Computed values

Formula, System, Theory, Remark, Result
"InAlP2(P-4m2):Si_P 6.25%, 1.4×10²¹ cm⁻³", "non-SOC calculation, ordered alloy host at its undoped r2SCAN lattice constants, periodic neutral impurity array", r2SCAN meta-GGA, the same calculation in HSE06 missed its lab check, "plasma effective mass of holes (undoped host, rigid bands, same carrier density) 0.694 m0; unscreened Drude plasma frequency of the pure host with equivalent rigid-band hole doping 1.64 eV"
2H-MoSe2 (P63/mmc) with Cl on 2.08% of the Se sites (6.7×10²⁰ cm⁻³), "bulk layered crystal, periodic array of neutral dopants, at the undoped r2SCAN+rVV10 lattice, site symmetry 3m, no spin-orbit coupling", r²SCAN on r²SCAN+rVV10 geometries, "the same calculation in HSE06 missed its lab check; another form is close in energy, and other methods may prefer it", optical mass for the same number of electrons added to the frozen bands of the undoped host 0.677 m0; unscreened plasma energy of the undoped host in the rigid-band approximation at the same electron concentration 1.17 eV
2H-WSe2 (P63/mmc) with P on 2.08% of the Se sites (6.7×10²⁰ cm⁻³), "bulk layered crystal, periodic array of neutral dopants, at the undoped r2SCAN+rVV10 lattice, no spin-orbit coupling", LAK on r²SCAN+rVV10 geometries, the same calculation in HSE06 missed its lab check, "plasma effective mass of holes (undoped host, rigid bands, same carrier density) 0.829 m0; unscreened Drude plasma frequency of the pure host with equivalent rigid-band hole doping 1.06 eV"
Si3Ge in the P-4m2 structure with 3.12% substitution of Ge by Te (3.8×10²⁰ cm⁻³), "non-SOC calculation, ordered alloy host at its undoped r2SCAN lattice constants, periodic neutral impurity array", LAK on r²SCAN geometries, the same calculation in HSE06 missed its lab check, optical mass for the same number of electrons added to the frozen bands of the undoped host 0.456 m0; unscreened plasma energy of the undoped host in the rigid-band approximation at the same electron concentration 1.51 eV
Si3Ge (P-4m2) with P on 1.04% of the Si sites (3.8×10²⁰ cm⁻³), "ordered alloy, periodic array of neutral dopants, site beside 4 Si, at the undoped r2SCAN lattice, site symmetry -42m, no spin-orbit coupling", r2SCAN meta-GGA, "the same calculation in HSE06 missed its lab check; another form is close in energy, and other methods may prefer it; the sampled k-points may miss some valleys", optical effective mass of the undoped host with the same number of electrons added in a jellium background 0.432 m0; intraband plasma frequency of the pure host at equal electron doping with a homogeneous neutralizing background 1.10 eV
"Mg-doped AlAs (F-43m, 6.8×10²⁰ cm⁻³, 3.12% of Al sites substituted)", "neutral dopants in a periodic supercell, undoped r2SCAN lattice parameters, without SOC", LAK on r²SCAN geometries, the same calculation in HSE06 missed its lab check, "plasma effective mass of holes (undoped host, rigid bands, same carrier density) 0.568 m0; unscreened Drude plasma frequency of the pure host with equivalent rigid-band hole doping 1.29 eV"
cubic SrTiO3 (Pm-3m) doped with Y on 6.25% of the Sr sites (1.0×10²¹ cm⁻³), "neutral dopants in a periodic supercell, undoped r2SCAN lattice parameters, without SOC", r2SCAN meta-GGA, the same calculation in HSE06 missed its lab check; forms that distort the whole host were lower, optical mass for the same number of electrons added to the frozen bands of the undoped host 0.737 m0; unscreened plasma energy of the undoped host in the rigid-band approximation at the same electron concentration 1.40 eV